Calculated properties

* GdCo3B2 in P6/mmm: PBEsol+DMFT largest persistent d-electron local moment in the paramagnet 0.127 μB, largest equal-time local magnetic moment of any d shell 1.419 μB, quasiparticle mass enhancement 1.300
* PtRuTiHfSb2 in #9, +0.8% strain applied along the [010] axis: GGA-PBEsol (remark: doubtful) static k value 26.6
* Nb2W2CN3 in #38, in the Ta2Nb2CN3 lattice: r²SCAN intrinsic resistivity at 300 K 20.1 μΩ·cm
* MoInO4F in #12, 1.5 GPa: LDA atomic volume 14.5 Å^3/atom
* Rb2V2Br5Cl in Amm2: r²SCAN (remark: not the ground state) atomic volume 30.4 Å^3/atom
* Nb2CN in #44: optB86b-vdW density of states within about 0.4 eV of the Fermi energy 0.517 states/eV per atom
* PtRb2Se2 in #71: r²SCAN a-axis lattice constant 3.795 angstrom, b 7.641 angstrom, c lattice constant 10.17 angstrom, calculated density 5.898 g/cc, mean nearest-neighbour (NN) spacing 2.892 angstrom, smallest first-neighbour distance of platinum 2.498 angstrom
* Cu3IrHg2 in #166: r²SCAN a-axis lattice constant 4.873 angstrom, c lattice constant 13.35 angstrom, calculated density 14.23 g/cc, mean nearest-neighbour (NN) spacing 2.619 angstrom, mean bond length at the Hg site for 16-fold coordination 3.007 angstrom